Formula  Space group  System  Method  Volume [A^3/atom]
orthorhombic InGaS3  Cmc21, orthorhombic  under uniaxial strain of +1% in the [001] direction  r2SCAN+D3(BJ)  22.4
trigonal ScTa6Nb2  P-3m1, trigonal  -  SCAN+rVV10  18.0
Zr2Ni4ZnAl  P-3m1  -  optB88-vdW  14.6
HfNiAl  P-62m  -3.6% uniaxial strain along [1-100]  r2SCAN meta-GGA  15.3
triclinic C8H26Al2N4  P-1, triclinic  -  HSE06+D3  8.3
Heusler FeCo2Ge  -  ε_biax = -2% in the (110) plane  r2SCAN meta-GGA  11.3
monoclinic Na2AgTl3S6  C2/m, monoclinic  ε_biax = +0.75% in the (001) plane  r2SCAN meta-GGA  21.9
tetragonal Ti4RuCo4Ni  P4/mmm, tetragonal  ε_biax = -1.5% in the (001) plane  DFT (PBEsol)  12.1